Calculated properties

BaCe(PO₄)₂ in C2 was studied in r²SCAN, where its average partial charge on barium by Bader partitioning equals 1.71 e, its average partial charge on cerium by Bader partitioning equals 2.54 e, its average partial charge on phosphorus by Bader partitioning equals 3.86 e and its average partial charge on oxygen by Bader partitioning equals -1.50 e.
Within r2SCAN+rVV10, Tl₃ZrBr₇ in Cm is found to have an average partial charge on thallium by Bader partitioning of 0.70 e, an average partial charge on zirconium by Bader partitioning of 2.27 e and an average partial charge on bromine by Bader partitioning of -0.63 e.
LaPd₆Zn in P4/mmm was studied in r²SCAN, where its average partial charge on lanthanum by Bader partitioning equals 1.48 e, its average partial charge on palladium by Bader partitioning equals -0.34 e and its average partial charge on zinc by Bader partitioning equals 0.55 e.
cubic PbMnO₃ was studied in r2SCAN+U, where its average partial charge on lead by Bader partitioning equals 1.51 e, its average partial charge on manganese by Bader partitioning equals 1.98 e and its average partial charge on oxygen by Bader partitioning equals -1.16 e.
Within r²SCAN, Sr₄Pd₂Ga₃ in C2/m is found to have an average partial charge on strontium by Bader partitioning of 1.13 e, an average partial charge on palladium by Bader partitioning of -1.24 e and an average partial charge on gallium by Bader partitioning of -0.68 e.
Within r²SCAN, EuAsO₂Br in P2₁/m is found to have an average partial charge on europium by Bader partitioning of 1.60 e, an average partial charge on arsenic by Bader partitioning of 1.72 e, an average partial charge on oxygen by Bader partitioning of -1.27 e and an average partial charge on bromine by Bader partitioning of -0.77 e.
Ag₂AuBr₆ in P2₁/c was studied in r2SCAN+rVV10, where its average partial charge on silver by Bader partitioning equals 0.60 e, its average partial charge on gold by Bader partitioning equals 0.53 e and its average partial charge on bromine by Bader partitioning equals -0.29 e.
KCmNb₆Cl₁₈ in R3 was studied in r2SCAN+rVV10, where its average partial charge on potassium by Bader partitioning equals 0.90 e, its average Bader charge of Cm equals 2.07 e, its average partial charge on niobium by Bader partitioning equals 1.39 e and its average partial charge on chlorine by Bader partitioning equals -0.63 e.
Within r²SCAN, Ra₂AmF₈ in C2/m is found to have an average partial charge on radium by Bader partitioning of 1.77 e, an average partial charge on americium by Bader partitioning of 2.69 e and an average partial charge on fluorine by Bader partitioning of -0.78 e.
C₁₀H₉BrO₅ in P1̄ was studied in r2SCAN+rVV10, where its average partial charge on carbon by Bader partitioning equals 0.51 e, its average partial charge on hydrogen by Bader partitioning equals 0.08 e, its average partial charge on oxygen by Bader partitioning equals -1.15 e and its average partial charge on bromine by Bader partitioning equals -0.02 e.
Within r²SCAN, Sc₄MgC₂Te in P6̄m2 is found to have an average partial charge on scandium by Bader partitioning of 1.59 e, an average partial charge on magnesium by Bader partitioning of -0.69 e, an average partial charge on carbon by Bader partitioning of -2.29 e and an average partial charge on tellurium by Bader partitioning of -1.09 e.
Within r2SCAN+rVV10, C10H24ClGaN2O2 in P-1 is found to have an average partial charge on nitrogen by Bader partitioning of -1.13 e, an average partial charge on hydrogen by Bader partitioning of 0.03 e, an average partial charge on gallium by Bader partitioning of 1.82 e, an average partial charge on carbon by Bader partitioning of 0.29 e, an average partial charge on oxygen by Bader partitioning of -1.21 e and an average partial charge on chlorine by Bader partitioning of -0.66 e.
MgTiAuIn in P4mm was studied in r²SCAN, where its average partial charge on magnesium by Bader partitioning equals 1.56 e, its average partial charge on titanium by Bader partitioning equals 1.21 e, its average partial charge on gold by Bader partitioning equals -1.75 e and its average partial charge on indium by Bader partitioning equals -1.01 e.
MgAuZn₂ in Pmmn was studied in r²SCAN, where its average partial charge on magnesium by Bader partitioning equals 1.61 e, its average partial charge on gold by Bader partitioning equals -1.48 e and its average partial charge on zinc by Bader partitioning equals -0.06 e.
TiTaB in Cmcm was studied in r²SCAN, where its average partial charge on titanium by Bader partitioning equals 1.36 e, its average partial charge on tantalum by Bader partitioning equals -0.16 e and its average partial charge on boron by Bader partitioning equals -1.20 e.
Within r²SCAN, YZrIr₄ in F4̄3m is found to have an average partial charge on yttrium by Bader partitioning of 1.72 e, an average partial charge on zirconium by Bader partitioning of 1.73 e and an average partial charge on iridium by Bader partitioning of -0.86 e.
Within r²SCAN, BaCa(SO₄)₂ in P3̄m1 is found to have an average partial charge on barium by Bader partitioning of 1.72 e, an average partial charge on calcium by Bader partitioning of 1.70 e, an average partial charge on sulfur by Bader partitioning of 4.11 e and an average partial charge on oxygen by Bader partitioning of -1.45 e.
Within r²SCAN, Ba₅Dy₈Zn₄O₂₁ in I4/m is found to have an average partial charge on barium by Bader partitioning of 1.53 e, an average partial charge on dysprosium by Bader partitioning of 2.14 e, an average partial charge on zinc by Bader partitioning of 1.23 e and an average partial charge on oxygen by Bader partitioning of -1.41 e.
Within r²SCAN, IrPtP in P2₁/c is found to have an average partial charge on iridium by Bader partitioning of -0.11 e, an average partial charge on platinum by Bader partitioning of -0.27 e and an average partial charge on phosphorus by Bader partitioning of 0.38 e.
Within r2SCAN+rVV10, C₈H₁₂N₂O₃ in P1̄ is found to have an average partial charge on carbon by Bader partitioning of 0.34 e, an average partial charge on hydrogen by Bader partitioning of 0.21 e, an average partial charge on oxygen by Bader partitioning of -1.06 e and an average partial charge on nitrogen by Bader partitioning of -1.02 e.
Within r²SCAN, Mg₂Ni₄Si₃ in Cmce is found to have an average partial charge on magnesium by Bader partitioning of 1.63 e, an average partial charge on nickel by Bader partitioning of -0.80 e and an average partial charge on silicon by Bader partitioning of -0.02 e.
Within r2SCAN+U, Ca3Co3(AsO4)4 in P21/c is found to have an average partial charge on calcium by Bader partitioning of 1.67 e, an average partial charge on cobalt by Bader partitioning of 1.43 e, an average partial charge on arsenic by Bader partitioning of 2.81 e and an average partial charge on oxygen by Bader partitioning of -1.28 e.
Within r²SCAN, Cu2HfTe2Se in C2/m is found to have an average partial charge on copper by Bader partitioning of 0.21 e, an average partial charge on hafnium by Bader partitioning of 1.82 e, an average partial charge on tellurium by Bader partitioning of -0.74 e and an average partial charge on selenium by Bader partitioning of -0.76 e.
Within r²SCAN, Ca₃N₂ in Ia3̄ is found to have an average partial charge on calcium by Bader partitioning of 1.38 e and an average partial charge on nitrogen by Bader partitioning of -2.07 e.
Within r²SCAN, YNiCuIn in F4̄3m is found to have an average partial charge on yttrium by Bader partitioning of 1.58 e, an average partial charge on nickel by Bader partitioning of -0.82 e, an average partial charge on copper by Bader partitioning of -0.60 e and an average partial charge on indium by Bader partitioning of -0.16 e.
Within r²SCAN, LaPtZnGe₂ in P4/nmm is found to have an average partial charge on lanthanum by Bader partitioning of 1.60 e, an average partial charge on platinum by Bader partitioning of -1.30 e, an average partial charge on zinc by Bader partitioning of 0.05 e and an average partial charge on germanium by Bader partitioning of -0.18 e.
Within r²SCAN, CsCl-type ScRh is found to have an average partial charge on scandium by Bader partitioning of 1.57 e and an average partial charge on rhodium by Bader partitioning of -1.57 e.
Within r2SCAN+rVV10, SbNS₂F₆ in C2/m is found to have an average partial charge on antimony by Bader partitioning of 3.39 e, an average partial charge on nitrogen by Bader partitioning of -1.50 e, an average partial charge on sulfur by Bader partitioning of 1.22 e and an average partial charge on fluorine by Bader partitioning of -0.72 e.
Within r2SCAN+rVV10, Rb₄MnAs₂S₈ in P1̄ is found to have an average partial charge on rubidium by Bader partitioning of 0.83 e, an average partial charge on manganese by Bader partitioning of 1.29 e, an average partial charge on arsenic by Bader partitioning of 1.20 e and an average partial charge on sulfur by Bader partitioning of -0.88 e.
ScIrAu₂ in P4/mmm was studied in r²SCAN, where its average partial charge on scandium by Bader partitioning equals 1.70 e, its average partial charge on iridium by Bader partitioning equals -0.68 e and its average partial charge on gold by Bader partitioning equals -0.51 e.
Within r2SCAN+rVV10, C₂H₃InO₅ in I4̄2d is found to have an average partial charge on indium by Bader partitioning of 2.07 e, an average partial charge on hydrogen by Bader partitioning of 0.30 e, an average partial charge on carbon by Bader partitioning of 1.68 e and an average partial charge on oxygen by Bader partitioning of -1.27 e.
L21 GdAu₂In was studied in r²SCAN, where its average partial charge on gadolinium by Bader partitioning equals 1.66 e, its average partial charge on gold by Bader partitioning equals -1.03 e and its average partial charge on indium by Bader partitioning equals 0.41 e.